With B2GP-PLYP-D3(BJ)//ωB97X-D3(BJ), we obtain for gaseous Al(CH2SiMe3)Cl2 (name: dichloro(trimethylsilylmethyl)aluminium) (remark: not checked against measurements) an adiabatic ionization energy (the cation is rearranged) of 9.02 eV, an adiabatic electron affinity of 0.87 eV and an anion vertical detachment energy of 1.96 eV.
With CCSD(T)//ωB97X-D3(BJ), we obtain for gaseous CH2=CF (name: 1-fluorovinyl radical) an adiabatic ionization energy of 8.82 eV and an adiabatic electron affinity of 1.52 eV.
Calculations on gaseous RuF6 (name: ruthenium hexafluoride) with ωB97M-V//ωB97X-D3(BJ) (remark: not checked against measurements; a ground state's spin is unsure; the ion may have a lower form) yield an adiabatic ionization energy of 13.74 eV.
Calculations on gaseous Al(iPr)3 (name: triisopropylaluminium) with r2SCAN-D4//ωB97X-D3(BJ) yield an adiabatic ionization energy of 7.36 eV.
With PBE0-D3(BJ)//ωB97X-D3(BJ), we obtain for gaseous ZnO (name: zinc monoxide) (remark: not checked against measurements; the neutral has a lower form) an adiabatic ionization energy of 8.94 eV and a vertical electron affinity of 2.12 eV.
With B2GP-PLYP-D3(BJ)//ωB97X-D3(BJ), we obtain for gaseous InCl(OEt) (name: chloro(ethoxo)indium) (remark: not checked against measurements; the ion is at best metastable) an adiabatic ionization energy of 7.55 eV.
With ωB97M-V//ωB97X-D3(BJ), we obtain for gaseous CF3CFCFCF2 (remark: not checked against measurements) an adiabatic ionization energy of 8.36 eV.
Calculations on gaseous IrCl(PF3) (name: chloro(trifluorophosphine)iridium) with CCSD(T)//ωB97X-D3(BJ) (remark: not checked against measurements) yield an adiabatic ionization energy of 8.77 eV, a vertical electron affinity of 3.24 eV, an adiabatic electron affinity of 3.51 eV and an anion vertical detachment energy of 3.79 eV.